Lu3TaO7 [C2221] by r2SCANh => magnetic moment 0.00 Bohr magnetons per atom
orthorhombic In2Mo3O12 by DFT (r2SCAN) => magnetic moment 0.00 Bohr magnetons per atom
Bi3InO7 [No. 20] by r2SCAN+rVV10 => magnetic moment 0.00 Bohr magnetons per atom
Dy6Ni2Pb [Immm] by DFT (r2SCAN) (remark: 4f moments left out) => magnetic moment 0.00 Bohr magnetons per atom
SrSi2O5 [No. 64] by DFT (r2SCAN) => magnetic moment 0.00 Bohr magnetons per atom
CaSeO4 [No. 60] by DFT (r2SCAN) => magnetic moment 0.00 Bohr magnetons per atom
TiCrIr2B2 [No. 189] by DFT (r2SCAN) (remark: the magnetic order is undecided) => magnetic moment 0.11 Bohr magnetons per atom [expt.: TiCrIr2B2 (phase not stated): saturation moment per atom = 0.0083 μB (2 K, at 5 T)]
OsAl3 [P63/mmc] by DFT (r2SCAN) => magnetic moment 0.00 Bohr magnetons per atom
Ca3CdTe4 [No. 215] by DFT (r2SCAN) => magnetic moment 0.00 Bohr magnetons per atom
Rb2Sn3O7 [No. 62] by hybrid DFT (HSE06) => magnetic moment 0.00 Bohr magnetons per atom
AgCuAl2Se4 [I-4] by DFT (r2SCAN) => magnetic moment 0.00 Bohr magnetons per atom
Ni2O3 [R-3c] by DFT (r2SCAN) => magnetic moment 0.40 Bohr magnetons per atom
CaGe(BO3)2 [No. 148] by DFT (r2SCAN) => magnetic moment 0.00 Bohr magnetons per atom
Rb2CuTaS4 [Fddd] by HSEsol => magnetic moment 0.00 Bohr magnetons per atom
In2TeSe2 [No. 109] by r2SCAN+rVV10 => magnetic moment 0.00 Bohr magnetons per atom
Cd4Se3S [No. 160] by DFT (r2SCAN) => magnetic moment 0.00 Bohr magnetons per atom
TlNbSe2 [P-6m2] by DFT (r2SCAN) => magnetic moment 0.00 Bohr magnetons per atom
Th6IrSn2 [P-62m] by DFT (r2SCAN) => magnetic moment 0.00 Bohr magnetons per atom
α-Sr2VO4 [I4/mmm] by DFT (r2SCAN) (remark: the magnetic order is undecided) => magnetic moment 0.14 Bohr magnetons per atom
CdBe4Te5 [No. 119] by DFT (r2SCAN) => magnetic moment 0.00 Bohr magnetons per atom
CuGeF6 [P-1] by DFT (r2SCAN) => magnetic moment 0.00 Bohr magnetons per atom
Ca3MgFe2(CO3)6 [No. 2] by r2SCAN+U => magnetic moment 0.00 Bohr magnetons per atom
chalcopyrite MgSiAs2 [No. 122] by DFT (r2SCAN) => magnetic moment 0.00 Bohr magnetons per atom
LaRhI [No. 164] by DFT (r2SCAN) => magnetic moment 0.00 Bohr magnetons per atom
Bi3AsSe3 [No. 11] by DFT (r2SCAN) => magnetic moment 0.00 Bohr magnetons per atom
Y2NiB10 [No. 55] by DFT (r2SCAN) => magnetic moment 0.00 Bohr magnetons per atom
Zr3VFe8 [No. 160] by DFT (r2SCAN) => magnetic moment 1.10 Bohr magnetons per atom
Ti3ON [Pm] by DFT (r2SCAN) => magnetic moment 0.00 Bohr magnetons per atom
Ta [No. 166] by DFT (r2SCAN) => magnetic moment 0.00 Bohr magnetons per atom
LaSc3S6 [P21/m] by r2SCAN+rVV10 => magnetic moment 0.00 Bohr magnetons per atom
rosiaite-type PbSb2O6 by DFT (r2SCAN) => magnetic moment 0.00 Bohr magnetons per atom
LaRh3P [I4mm] by DFT (r2SCAN) => magnetic moment 0.00 Bohr magnetons per atom